Calculated properties

| Formula | Space group | Method | Splitting of the top two valence bands [eV] |
|---|---|---|---|
| CaSbF5 | Pbcm | r2SCAN | 0.00 |
| monoclinic Sc2O3 | - | r2SCAN | 0.10 |
| Rb2BeSiSe4 | Fddd | r²SCAN+rVV10 | 0.00 |
| HgIn2ZrBr6 | R3 | r²SCAN+rVV10 | 0.58 |